Simulation summary

Li₄Mn₃Ti₂O₁₀ (space group P-1, No. 2) by r2SCAN+U => B0 100 GPa
Li5NbO5 (space group C2/m) by r2SCANh => electronic part of the relative permittivity (εel) 3.46, lowest optical phonon frequency at Γ 36 cm⁻¹, highest optical phonon frequency for q → 0 including the nonanalytic term 837 cm⁻¹
Sc5Co2 (space group C2/c) by r²SCAN => cell volume per atom 19.6 Å³ per atom
Na₂AuAs (space group Cmcm, No. 63), carriers: holes by HSE06 with spin-orbit coupling where it matters, averaged at 300 K, over all directions => average effective mass of holes with the HSE06 hybrid functional 0.33 m_e
LiTi₂S₄ (space group C2/m, No. 12) by r2SCAN+rVV10 => ΔEf -1.62 eV per atom
Li3AgS2 (space group Ibam), temperature: 300, mass of: Ag, mass: 27.0 by Boltzmann equation in r2SCAN+rVV10, with Ag's mass set to 27 => wave-like tunneling fraction of the lattice thermal conductivity at room temperature from the Boltzmann transport equation in r2SCAN with the mass of one element altered 9.46 %, four-phonon scattering fraction for heat-carrying modes at room temperature from the Boltzmann transport equation with r2SCAN and an altered atomic mass for one element 17.0 %, κ-weighted median phonon MFP at room temperature with mass substitution on one element (Boltzmann transport, r2SCAN meta-GGA) 24.9 nm, κph,a (300 K, r2SCAN BTE, modified mass for one atomic species) 3.94 W m-1 K-1, b-axis lattice thermal conductivity at room temperature (BTE, r2SCAN) with the atomic mass of one element changed 3.71 W m-1 K-1, κL along c at room temperature (r2SCAN BTE, mass of one atomic species changed) 3.48 W m-1 K-1
wurtz-kesterite Li₂ZnSnS₄ by r²SCAN => B0 42 GPa
MnSnF₆ (space group R-3, No. 148) by r2SCAN with the gap of HSE06, with independent particles => thin-film extinction coefficient (k) at λ = 365 nm 0.00, film RI at 365 nm 1.51
GeTe (space group Pnma), gap: HSE06, wavelength: 589, thickness: 500 by r2SCAN+D4 => calculated Kane parameter Ep for the transition across the lowest direct bandgap 0.04 eV
Sr12Co10O27 (space group P1) by r2SCAN+U => mass density 5.28 g/cm3, formation energy with respect to competing phases 12 meV/atom
Sr₂GaNbO₆ (space group I4/m, No. 87) by r2SCAN+U with the gap of HSE06, with independent particles => thin-film extinction coefficient (k) at λ = 193 nm 1.23, film RI at 193 nm 2.16
SrBiMnFeO₆ (space group R3, No. 146) by r2SCAN+U => ΔEf -2.04 eV per atom
TaGa₃ (space group I4/mmm, No. 139) by r²SCAN => hyperbolic window width ΔE 0.00 eV, chroma 6, L* 77, a* value 2, b* component in CIE L*a*b* color space -5, lowest plasma energy Ep over electric-field directions 2.45 eV
LiSc3Rh4 (space group R-3m), (10-11) surface by r²SCAN => surface energy per unit area 1.86 J/m2
spinel CuRh2S4 (space group Fd-3m) by anisotropic Eliashberg theory in PBEsol => anisotropic Eliashberg Tc 3.7 K; vs observed: superconducting temperature = 4.8 K
TeSe₃O (space group P1, No. 1) by strained cells' levels (r2SCAN, without spin-orbit coupling) => deformation potential constant E1 for electrons 1.1 eV
CaFeO₂ (space group P-42₁m, No. 113) by r2SCAN+U => shear modulus G 48 GPa, Young's modulus (Y) 126 GPa
BaSr₂AlO₄F (space group I4/mcm, No. 140) by AMSET without the carriers' screening of phonons (r2SCAN's bands fitted to HSE06's, with spin-orbit coupling) => μn at 600 K from AMSET 6 cm²/(V s), maximum n-type power factor at 600 K (AMSET) 3.5 μW/(cm K²), n-type Seebeck coefficient S (10¹⁹ cm⁻³, 600 K, AMSET) -364 uV/K, maximum n-type thermoelectric figure of merit at 600 K for an assumed κL 0.18, AMSET electron mobility along the second-best axis at 600 K 5 cm²/(V s), Fröhlich scattering rate for electrons in the pristine material at 600 K 438.2 per ps
BaCdAsF (space group P4/nmm) by r2SCAN+rVV10 => shear modulus G 29 GPa, Young's modulus (Y) 74 GPa
LaZnPO (space group P4/nmm, No. 129) by r²SCAN => calculated bandgap 0.91 eV; vs observed: band gap = 1.5 eV (approximate)
niobium digermanide (space group P6₂22, No. 180) by r²SCAN => 300 K resistivity of 8-nm-wide square nanowires from r2SCAN, corrected for spin-orbit interaction where applicable 58.2 μΩ-cm, r2SCAN Drude scattering time τ of electrons at room temperature, including any SOC correction 7.2 fs, Ziman resistivity ρe-ph at T = 77 K 7.36 μΩ-cm, r2SCAN plasma energy including any spin-orbit correction 3.45 eV, temperature coefficient of the phonon-limited resistivity at room temperature (r2SCAN, with any spin-orbit correction) 0.372 % per K, ratio of worst-direction to best-direction resistivity in r2SCAN, after any SOC correction 1.37
Zr₃P (space group P4₂/n, No. 86), (411) surface by r²SCAN => surface energy per unit area 1.85 J/m2
Fe7Ga (space group I4/mmm) by r2SCAN+rVV10, for the best-conducting or the mean polarisation (remark: above a zero of ε1 at 2.54 eV that is too damped to count) => ħω_p of the lowest plasmon (most conductive polarisation or polarisation average) 16.31 eV
D019 Mg₃Cd by r²SCAN => cell volume per atom 21.2 Å³ per atom
BaZnS₂ (space group Pnma, No. 62) by r2SCAN+rVV10 => mass density 4.53 g/cm3, formation energy with respect to competing phases 27 meV/atom, cohesive energy (E_coh) 4.22 eV per atom
Co₂Al₃ (space group I4/mmm, No. 139), (001) surface by r²SCAN => surface energy per unit area 1.57 J/m2
titanium arsenide (space group P6₃/mmc, No. 194) by r²SCAN => mass density 5.90 g/cm3, formation energy with respect to competing phases -156 meV/atom, cohesive energy (E_coh) 4.83 eV per atom, DOS at the Fermi level 0.47 per eV per atom
cubic zinc telluride by a calculation of effective masses (r2SCAN on HSE06's structure, without spin-orbit coupling) => energy separation between the highest and second-highest valence bands at the VBM k-point 0.00 eV
LiNiCu₃ (space group Cmcm, No. 63) by r2SCAN, from the optical spectrum => intraband plasma energy ħω_p 5.40 eV
Cd₅Se₄S (space group R3m, No. 160) by r2SCAN+rVV10 => shear modulus G 15 GPa, Young's modulus (Y) 41 GPa
Cu₃GeSe₄ (space group I-42m, No. 121) by linear response in r2SCAN => electron-phonon coupling strength 0.25
Nb₂RuAl₃ (space group P6₃/mmc, No. 194) by r²SCAN => total magnetic moment per atom 0.00 Bohr magnetons per atom